vdW-DF-cx run on AlRu5Ti4 (P4/mmm, tetragonal) finished: electronic DOS in a window of about ±0.2 eV centered on the Fermi energy = 0.277 states/eV per atom
r2SCAN run on Al4Ni2IrRu (Pmm2, orthorhombic), (001)-plane biaxial strain: +1.5% (remark: doubtful: the k-mesh, or the interpolation on it, may be too coarse) finished: electronic DOS in a window of about ±0.2 eV centered on the Fermi energy = 0.409 states/eV per atom
r²SCAN+rVV10 run on TaHfSeTe3 (Pm, monoclinic), (001)-plane biaxial strain: +1% finished: electronic DOS in a window of about ±0.2 eV centered on the Fermi energy = 0.450 states/eV per atom, E_strain = 1.907 meV per atom, mean in-plane stress σ_∥ (positive = tensile) = 1.041 GPa
LDA run on CoPt4Fe5 (P4/mmm, tetragonal) finished: electronic DOS in a window of about ±0.2 eV centered on the Fermi energy = 0.877 states/eV per atom, spin polarisation near the Fermi level = -47.65 %, largest on-site spin moment = 2.836 Bohr magnetons
PBEsol run on PdPtCo2 (P4/mmm, tetragonal), -1% uniaxial deformation along [001] finished: electronic DOS in a window of about ±0.2 eV centered on the Fermi energy = 1.191 states/eV per atom, spin polarisation near the Fermi level = -71.10 %, largest on-site spin moment = 1.878 Bohr magnetons, M_orb for the most magnetic atomic species = 0.099 Bohr magnetons, uniaxial tensile stress (negative in compression) = -2.136 GPa
r2SCAN run on Ga4CoMn3 (P4/mmm, tetragonal) finished: electronic DOS in a window of about ±0.2 eV centered on the Fermi energy = 0.420 states/eV per atom, spin polarisation near the Fermi level = -15.01 %, largest on-site spin moment = 2.966 Bohr magnetons
LDA run on HfScN (P-6m2, hexagonal), under an applied pressure of 10 GPa finished: electronic DOS in a window of about ±0.2 eV centered on the Fermi energy = 0.360 states/eV per atom
HSE06 run on Sn2PtLaSi (I4mm, tetragonal), with the lattice vectors of LaPtGe2Si finished: electronic DOS in a window of about ±0.2 eV centered on the Fermi energy = 0.211 states/eV per atom
optB88-vdW run on CeAg2N2 (P-3m1, trigonal) finished: electronic DOS in a window of about ±0.2 eV centered on the Fermi energy = 0.183 states/eV per atom
PBEsol+SOC run on PtCoTi2Si2 (R3m, rhombohedral), with the lattice vectors of Ti2CoNiSi2 finished: electronic DOS in a window of about ±0.2 eV centered on the Fermi energy = 0.569 states/eV per atom
PBEsol run on CuAu2Pd5 (I4/mmm, tetragonal) finished: electronic DOS in a window of about ±0.2 eV centered on the Fermi energy = 1.042 states/eV per atom
HSE06 run on TiZnGa2 (P4/mmm) finished: electronic DOS in a window of about ±0.2 eV centered on the Fermi energy = 0.226 states/eV per atom, average Fermi velocity = 8.268 10⁵ m/s, shear modulus (VRH average) = 75.32 GPa, E_Hill = 185.2 GPa, C11 = 219.6 GPa, C12 = 56.89 GPa
LDA run on RuFeNa2S6 (R-3, rhombohedral) finished: electronic DOS in a window of about ±0.2 eV centered on the Fermi energy = 0.802 states/eV per atom, spin polarisation near the Fermi level = 7.39 %, largest on-site spin moment = 1.736 Bohr magnetons
LDA run on Hf4Mg2CN (P-3m1, trigonal) finished: electronic DOS in a window of about ±0.2 eV centered on the Fermi energy = 0.592 states/eV per atom
PBEsol run on rock-salt GaTe, under an applied pressure of 6 GPa finished: electronic DOS in a window of about ±0.2 eV centered on the Fermi energy = 0.346 states/eV per atom, average Fermi velocity = 12.93 10⁵ m/s
r2SCAN run on PdNiAuIn (Pmmm) finished: electronic DOS in a window of about ±0.2 eV centered on the Fermi energy = 0.256 states/eV per atom
PBEsol run on IrBaO2 (Cmcm, orthorhombic) finished: electronic DOS in a window of about ±0.2 eV centered on the Fermi energy = 0.392 states/eV per atom
PBEsol run on AuHfGeSi (P4/nmm, tetragonal) finished: electronic DOS in a window of about ±0.2 eV centered on the Fermi energy = 0.410 states/eV per atom
LDA run on AlGa4Co5 (P4/mmm, tetragonal), -1.5% uniaxial deformation along [110] (remark: doubtful: the average over energy may be far from the value at the Fermi level itself, and can even change the other way) finished: electronic DOS in a window of about ±0.2 eV centered on the Fermi energy = 0.622 states/eV per atom
r2SCAN run on Zr2PtPdGa2 (P-6m2) finished: electronic DOS in a window of about ±0.2 eV centered on the Fermi energy = 0.530 states/eV per atom
r2SCAN run on Mn2WMgB4 (Pmmm, orthorhombic) finished: electronic DOS in a window of about ±0.2 eV centered on the Fermi energy = 0.455 states/eV per atom, shear modulus (VRH average) = 143.3 GPa, E_Hill = 346.9 GPa, v_t (polycrystal) = 4.285 km s⁻¹, Θ_D (elastic) = 663.2 K
HSE06 run on Co4SrBaC4 (I422, tetragonal), with the lattice vectors of SrCaCo4C4 finished: electronic DOS in a window of about ±0.2 eV centered on the Fermi energy = 0.353 states/eV per atom
SCAN+rVV10 run on Pt5PdGe3 (Amm2, orthorhombic) finished: electronic DOS in a window of about ±0.2 eV centered on the Fermi energy = 0.200 states/eV per atom
r²SCAN+D3(BJ) run on TaZrHfS6 (P3m1, trigonal), under an applied pressure of 2 GPa finished: electronic DOS in a window of about ±0.2 eV centered on the Fermi energy = 0.282 states/eV per atom